Computed values

| Formula | Symmetry | Case | Theory | Remark | Result |
|---|---|---|---|---|---|
| TiO2:In,H (rutile, 2 In_Ti + 2 H_i in 8 f.u.) | - | zero-stress geometry in Pm, lowest-energy atomic arrangement found, directions of the perfect rutile cell, taking a ≤ b | LDA | not checked against measurements; undoped rutile TiO2 comes out much too soft; includes local shifts around the defects | polar displacement parallel to a averaged over titanium sites 0.002 angstrom; average b-axis polar displacement of titanium atoms 0.045 angstrom; average polar displacement of Ti along c 0.000 angstrom; ionic polarization calculated from formal charges 3.8 μC/cm² |
| monoclinic IGZO | P2/m | pair made of a Mg atom occupying a Zn lattice site and a Li atom occupying a Zn lattice site (Mg_Zn–Li_Zn), Ga and Zn ordered in rows, charge 0, spin 1/2, about C1 symmetry, nucleus: In with 6 O at 2.14 to 2.26 Å, 3.11 Å from the atom with the most spin | DD-PBE0 on HSE06 geometries | - | CQ(¹¹⁵In) 209 MHz; N↑ − N↓ in the atom's Voronoi cell -0.003 electrons |
| Zr at the coincidence-site interface formed by Cu(111) and 3C-SiC(-1-1-1) with C termination | - | A = 0.72 nm² per solute, coincidence lattice of 13:9 surface meshes, azimuthal rotation 13.9°, SiC strained by -1.4% and -1.4% | RPBE | the same calculation in r2SCAN missed its lab check; an idealized interface, with no sites tried inside the SiC; includes a transfer of charge that parted faces wouldn't have | Rice-Wang change in work of separation per solute atom, solute on the SiC fracture surface (negative if embrittling) -1.19 eV |
| ZrB2 | P6/mmm | Fe migration by the interstitial mechanism | RPBE on r2SCAN geometries | - | magnetic moment of the iron atom in the minimum-energy configuration 0.67 μB |
| reaction Mo((CH3)3CN)2(N(CH3)2)2* → Mo((CH3)3CN)2(CH3NCH2)(N(CH3)2)* + H* on Mo(321) precovered with 9.0 NH per nm² | - | cell cross-section 1.67 nm^2 | r2SCAN+rVV10//rev-vdW-DF2 | the same calculation in rev-vdW-DF2 missed its lab check on clean surfaces' barriers; the layer rearranges into a higher form than its reference, and a lower one may exist; it may split as it lands; the search may have missed a lower arrangement of the layer | reaction barrier measured from the adsorbed reactant 0.83 eV |
| short-circuited TiN(111)/Hf0.5Zr0.5O2(001)/TiN(111) capacitor with a polar Pca2_1 film and Ti-terminated electrodes | - | 8 cation planes thick, ordered alloy, rock-salt TiN strained to fit the film, single domain, polarization counted from cubic fluorite, with Ga in place of all the outermost cations and 1/2 O removed for each outermost cation at its top interface, polarized toward the top interface | LDA on r2SCAN+rVV10 geometries | not checked against measurements; an interface reacted; the reference film became distorted at an interface | top-interface CBO shift from the stoichiometric-interface value 1.07 eV |
| monoclinic HfO2 | P21/c | interstitial W, net spin 1 μB at charge +1 and 0 μB at charge 0 | HISS | the spin is unsure; the host also self-traps holes; such values missed their lab check | classical (Franck-Condon) emission energy for radiative hole capture at charge 0 4.33 eV; vertical photoionisation energy for hole release from charge state +1 6.11 eV |
| bare Ti(0001) substrate | - | ordered monolayer of the amine C10H6F17N (R-NH2 → RNH2*, R = 1H,1H,2H,2H-perfluorodecyl) | r2SCAN+rVV10 on rev-vdW-DF2 geometries | this kind of calculation missed its lab check; r2SCAN+rVV10's magnetism here may be an artefact; at one density or more, without spin, though the layer may be magnetic | grafting density giving the lowest per-molecule energy (of 2.25, 2.69 and 3.37) 2.69 molecules/nm² |
| H-terminated Si(111) (one H per surface Si atom) | - | ordered monolayer of the alkene C13H27N (Si-H* + R-CH=CH2 → Si-CH2CH2R*, R = 11-aminoundecyl), 3.91 × 10¹⁴ molecules/cm², 2 per cell | rev-vdW-DF2 | - | gauche defect count of the molecular tails 0 per cell; average number of bonds between adsorbate and surface, Nb 1 per molecule; average C(molecule)–Si(surface) bond distance 1.92 angstrom |
| beta-silicon nitride | - | pair made of a Ti atom occupying a Si lattice site and a Si antisite on the N site (Ti_Si–Si_N), charge +3, spin 1, on the N site with 3 Si at a mean 1.74 Å, about Cs symmetry, nucleus: Si with 4 N at 1.70 to 1.76 Å, 2.8 Å from the atom with the most spin | r2SCAN on HSE06 geometries | the isotropic part lacks core polarization | ²⁹Si isotropic hf coupling (Axx + Ayy + Azz)/3 -0.87 MHz; axial spin-dipolar term b of the ²⁹Si A-tensor (A∥ = a_iso + 2b) -0.57 MHz |
| Cl-terminated Si0.5Ge0.5(100)-(2×1) (one Cl per dimer atom) | - | surface Si atom (bonded to Si and 2 Ge, and to N of the adsorbate; 1.9 Å below the adsorbate-free surface's top heavy atom) beside reacted Hf(NMe2)4 (turned into C8H24ClHfN4 (with Cl from the slab, on Si)), areal coverage of 0.82 per square nanometer | r2SCAN ΔSCF on r2SCAN+rVV10 geometries | its lab check passed, but had no case like this; one random arrangement of the alloy; other products may be lower | initial-state contribution to the Si 2p3/2 core-level shift relative to the substrate peak 0.56 eV |
| reaction Si3H8* → SiH3SiH2* + SiH3* on Ni-terminated δ-Ni2Si(100) (axes b < a < c) precovered with 13.4 Si per nm² | - | cell cross-section 1.05 nm^2 | optB88-vdW//rev-vdW-DF2 | the same calculation in rev-vdW-DF2 missed its lab check on clean surfaces' barriers; the surface itself rearranges | reaction barrier measured from the adsorbed reactant 0.77 eV; activation energy of the reverse reaction from the separately adsorbed products 2.15 eV; ETS − E(gas-phase reactant) 0.05 eV |